DFT results

PBE0-D3(BJ) on r²SCAN+rVV10 geometries gives one triplet O2 molecule in vitreous MgSiO₃ (at one cell's bottleneck, in a ring of 3 Mg, 2 Si and 5 O atoms, centred 1.54 Å from the nearest atom of the undisturbed glass, closest contact O to Mg 1.97 Å) (remark: not checked against measurements; a learned potential made the glass; bonds of the glass change; the search can miss sites where the gas takes an electron or reacts; the gas is partly an ion, which semilocal DFT favours; a lower path may be missing) a barrier to permeation (highest point of the easiest path through the glass, relative to the free gas) of 3.36 eV and a barrier to diffusion (highest point of the easiest path through the glass, relative to the lowest site) of 3.13 eV.
HSE06+D3(BJ) predicts that a V_O–H pair near the amorphous SiO₂/1L MoS₂ heterointerface (1.8 Å into the a-SiO₂ from interface 1) (remark: one site in one model; one charge is only metastable; the passivant doesn't stay bonded at the defect; includes a wider rearrangement of the stack; an unsure charge correction; this method missed its lab check) has a transition level above valence band of monolayer MoS2 (+3/+1) of -0.56 eV.
r2SCAN predicts that an O atom (bonded to 1 In and 2 Zn at 1.92 to 2.07 Å) in amorphous In-Ga-Zn oxide (In:Ga:Zn = 1:1:4) (defect-free, quenched sample 6) (remark: such values missed their lab check; a learned potential made the glass; the sign means little, as η is near 1) has a quadrupole coupling C_Q of ¹⁷O of -2.83 MHz and a field-gradient asymmetry η of 0.98.
r²SCAN with HSE06 band edges predicts that S-site Si in zinc-blende ZnS (remark: an unsure finite-size correction; may be too deep; the host's gap may be too narrow) has a transition level above valence band (+4/+2) of 0.55 eV and a transition level below conduction band (+4/+2) of 2.83 eV.
DD-PBE0 on HSE06 geometries gives O-site S in magnesium oxide (charge +3, spin 1/2, about C1 symmetry, nucleus: O with 6 Mg at 2.09 to 2.18 Å, 3.14 Å from the atom with the most spin) (remark: this charge is never the stable one) an isotropic ¹⁷O hyperfine coupling a of -1.05 MHz, an axial ¹⁷O hyperfine coupling b (A∥ = a + 2b) of -2.65 MHz, a quadrupole coupling eQVzz/h of ¹⁷O of 0.96 MHz and a net spin on the atom (in its Voronoi cell) of 0.014 electrons.
PBEsol predicts that the band of the bend of OH bonded to two Hf (the 2nd highest in wavenumber of 4 such; one mode per cell) at the reacting site after the step O-H* + HfCl4 → O-HfCl3* + HCl on hydroxylated m-HfO₂(001) with 7.6 bridging OH/nm² (1.1 nm² surface cell) (remark: not checked against measurements; the product may have lower forms) has an infrared intensity (per cell, field normal to the surface) of 0.7 km/mol.
r²SCAN+rVV10//rev-vdW-DF2 gives the reaction Al(CH3)2Cl* → Al(CH3)2* + Cl* on Al-terminated Al3Ti(110) precovered with 3.6 CH3CH(CH3)O per nm² (1.4 nm² cell) (remark: the same calculation in rev-vdW-DF2 missed its lab check on clean surfaces' barriers; the saddle has no imaginary mode on a rigid slab; the layer rearranges into a higher form than its reference, and a lower one may exist; any barrier to entering the layer is left out) an energy of the transition state relative to the gas-phase reactant of -0.54 eV.
PW6B95-D3(BJ)//ωB97X-D3(BJ) gives H + Ta(CH₃O)₅ → H₂ + Ta(CH₃O)₄(HCHO) (abstraction, gas phase) (remark: the same calculation in ωB97M-V missed its lab check on activation energies) an activation enthalpy at 298 K (from separated reactants, doublet path) of 10.9 kJ/mol.
PBEsol on r²SCAN geometries predicts that Rh diffusing by the vacancy mechanism in hexagonal vanadium aluminum carbide (space group #194) (substituting for Al, as a complex with a vacant Al site) (remark: the same calculation in r2SCAN missed its lab check; diffusion in real samples may be far faster) has an activation energy of diffusion with equilibrium vacancies (against bulk Al) of 4.03 eV.
rev-vdW-DF2 gives splitting of surface-bound AlH₂(acac) into AlH₂* and acac* at Ir(111) (acac: acetylacetonate) (remark: this method missed its lab check; the barrier may be far too high, as the path may not begin at the reactant's lowest pose) an energy of the transition state relative to the gas-phase reactant of -1.45 eV.
HSE06 + one-dimensional multiphonon theory predicts that Fe on Ti's site in rutile TiO2 (space group P42/mnm) (net spin 4 μB at charge 0 and 5 μB at charge -1) (remark: depends on the cell's size; such values missed their lab check badly, and real capture can be far faster) has a direct multiphonon capture cross-section at 300 K (electron capture at charge 0) of 4.6e-21 cm², a direct multiphonon capture cross-section at 150 K (electron capture at charge 0) of 7.6e-22 cm², a direct multiphonon capture cross-section at 450 K (electron capture at charge 0) of 2.3e-20 cm², a direct multiphonon capture coefficient at 300 K (electron capture at charge 0) of 5.7e-14 cm³/s and an activation energy of the capture cross-section near 300 K (electron capture at charge 0) of 0.09 eV.
PBEsol predicts that the band of the symmetric N-C stretch of CH3 bonded to N (the lower in wavenumber of 2 such; one mode per cell) at the reacting site after the step Hf-O-H* + SiH(NMe2)3 → Hf-O-SiH(NMe2)2* + HNMe2 (earlier: HfCl4 binds at O-H and loses Cl as HCl, then H2O replaces the grafted group's Cl with OH, releasing HCl (three times)) on α-cristobalite SiO2(101) with 4.9 single silanols per nm² (1.6 nm² cell) (remark: such values missed their lab check in r2SCAN+rVV10; the product may have lower forms) has a harmonic wavenumber of 945 cm-1.
DD-RSH-CAM predicts that Y-site Fe in bixbyite yttrium oxide (Wyckoff 8a site, 6-fold coordinated by O, mean neighbour distance 2.28 Å) (remark: this method missed its lab check on levels) has a zero phonon line (hole capture at charge -1) of 4.65 eV, a relaxation energy (hole capture at charge -1) of 1.45 eV, a mean phonon energy (hole capture at charge -1) of 57 meV, a lower bound on the Huang Rhys factor (hole capture at charge -1) of 25.5, a classical barrier to nonradiative capture (hole capture at charge -1) of 1.76 eV and an emission peak if radiative (hole capture at charge -1) of 3.20 eV.
RPBE predicts that Ta at the coincidence interface of Ir(111) with β-Si3N4(0001) (one solute atom per 1.60 nm², matched at 25:3 surface cells, rotated by 30°, Si3N4 strained by 3.2% and 3.2%) (remark: the same calculation in r2SCAN missed its lab check; an idealized interface, with no sites tried inside the Si3N4; the fracture surfaces are metastable) has a Rice-Wang change in the work of separation per solute atom (negative if embrittling) (solute on the Ir fracture surface) of 0.40 eV.
ωB97M-V/C-PCM//B3LYP-D4 gives the aqueous Al(OH)₂(H₂O)-OAl(OH)₂(H₂O) + H₃PO₄ reaction (Al–O cleavage, Al₂O₃ cluster model) (microsolvated by 3 extra waters, 1 mol/L etchant, metal binds the entering ligand first) (remark: this method missed its lab check; the change with temperature is unreliable; the metal has fewer neighbors than in many solids, so may react far more easily than its film; the metal may hold too few waters; ωB97M-V's barriers on metals are below measured ones; forms with a further bridge, which can be much lower, were left out) a log10 of the Eyring rate per bond in s⁻¹ (80 °C, 1 mol/L of etchant) of 4.5 and a log10 of the Eyring rate per bond in s⁻¹ (160 °C, 1 mol/L of etchant) of 6.0.
r²SCAN+rVV10 gives CO2 adsorbed on bare θ-TaN(0001), ending in Ta (coverage 1.12 per nm², intact) (remark: the surface is metastable, as it has a lower form; at best metastable, as a reacted form is lower in r2SCAN+rVV10) a net Bader charge on the adsorbate of -1.56 e and a work function change on adsorption of 0.22 eV.